Compound & Case & Method & Remark & Result \\
\hline
an isolated pair of neutral N and Sr atoms & lowest electronic state found, relative to the separate atoms & scalar-relativistic Hartree-Fock & not checked against measurements & interaction energy at a separation of 0.15 Å 8893.6 eV; interaction energy at a separation of 0.2 Å 5176.8 eV; interaction energy at a separation of 0.25 Å 3360.4 eV; interaction energy at a separation of 0.3 Å 2242.0 eV; interaction energy at a separation of 0.35 Å 1535.0 eV; interaction energy at a separation of 0.4 Å 1082.8 eV \\
isolated system of one neutral strontium atom and one neutral tin atom & lowest electronic state found, relative to the separate atoms & scalar-relativistic MP2 & not checked against measurements & interaction energy at a separation of 1.5 Å 35.22 eV; interaction energy at a separation of 1.6 Å 24.60 eV; interaction energy at a separation of 1.8 Å 12.12 eV; interaction energy at a separation of 2 Å 6.089 eV; interaction energy at a separation of 2.2 Å 3.134 eV; interaction energy at a separation of 2.4 Å 1.199 eV \\
isolated system of one neutral arsenic atom and one neutral thallium atom & lowest electronic state found, relative to the separate atoms & scalar-relativistic ωB97M-V & not checked against measurements & interaction energy at a separation of 0.8 Å 589.0 eV; interaction energy at a separation of 0.9 Å 361.7 eV; interaction energy at a separation of 1 Å 223.5 eV \\
isolated system of one neutral argon atom and one neutral tellurium atom & lowest electronic state found, relative to the separate atoms & scalar-relativistic ωB97M-V & not checked against measurements & interaction energy at a separation of 0.6 Å 990.5 eV; interaction energy at a separation of 0.7 Å 592.7 eV; interaction energy at a separation of 0.8 Å 374.6 eV; interaction energy at a separation of 0.9 Å 249.1 eV; interaction energy at a separation of 1 Å 169.9 eV; interaction energy at a separation of 1.1 Å 117.3 eV \\